Within GGA-PBEsol, YZrP2 (space group R-3m) is found to have an elastic constant C13 of 85.50 GPa, an elastic constant C33 of 185.3 GPa, an elastic constant C44 of 102.5 GPa, a Poisson's ratio (Hill average) of 0.242, a longitudinal speed of sound in a polycrystal of 6.512 km/s and a transverse speed of sound in a polycrystal of 3.798 km/s.

Within GGA-PBEsol, Co2Ni3Ru3 (space group Immm, #71) (remark: doubtful: two programs disagree under PBEsol) is found to have an energy of mixing from CoNi3 and CoRu3 in the P4/mmm structure of 61.10 meV/atom.